Simulation summary

crystal, space group, theory, result
BaAg₂S₂, No. 164, r2SCAN+rVV10, net moment 0.00 μB/atom
La₂C₂I, No. 12, r2SCAN meta-GGA, phonon-limited resistivity at 300 K along the best direction in r2SCAN 26.91 μΩ cm; ratio of the highest to the lowest resistivity by direction in r2SCAN 35.99; phonon-limited resistivity at 77 K by Ziman's formula in r2SCAN 8.71 μΩ cm; rise of the phonon-limited resistivity with temperature at 300 K in r2SCAN 0.409 % per K; Drude lifetime of the electrons at 300 K in r2SCAN 8.2 fs; plasma energy in r2SCAN 3.09 eV